Calculated properties

MACE-MPA-0 (machine-learned potential) predicts that CsNaMgO2 (C2/c, No. 15) has a lowest ω_opt(Γ) (< 0 if imaginary) of 53.25 cm⁻¹.
PBEsol predicts that LaRhSn3 (I4mm, No. 107) has a lowest ω_opt(Γ) (< 0 if imaginary) of 70.10 cm⁻¹.
PBEsol predicts that Ca3NiIn3Ge2 (P-62m, No. 189) has a lowest ω_opt(Γ) (< 0 if imaginary) of 77.89 cm⁻¹.
MACE-MPA-0 (machine-learned potential) predicts that Ru2Ni3Cu2 (R-3m, No. 166) has a lowest ω_opt(Γ) (< 0 if imaginary) of 55.35 cm⁻¹.
EAM (force field) predicts that Fe3CoNi (P4mm) has a lowest ω_opt(Γ) (< 0 if imaginary) of 61.17 cm⁻¹.
MACE-MPA-0 (machine-learned potential) gives Ru2BiO6 (P-31m, No. 162) a lowest ω_opt(Γ) (< 0 if imaginary) of 85.52 cm⁻¹.
MACE-MPA-0 (machine-learned potential) gives Ga5N2As2Sb (R3m) a lowest ω_opt(Γ) (< 0 if imaginary) of 30.58 cm⁻¹.
PBEsol gives HfTa2C2 (Immm) a lowest ω_opt(Γ) (< 0 if imaginary) of 122.2 cm⁻¹.
PET-OMat-S (machine-learned potential) predicts that CaSc4Zn5 (P4/mmm, No. 123) has a lowest ω_opt(Γ) (< 0 if imaginary) of 58.63 cm⁻¹.
PBEsol gives TiTaWAl (F-43m, No. 216) a lowest ω_opt(Γ) (< 0 if imaginary) of 148.6 cm⁻¹.
MACE-MPA-0 (machine-learned potential) gives MgGa2Te4 (I-42m, No. 121) a lowest ω_opt(Γ) (< 0 if imaginary) of 57.46 cm⁻¹.
PBEsol gives Zr2InAl (I-4m2, No. 119) a lowest ω_opt(Γ) (< 0 if imaginary) of 102.7 cm⁻¹.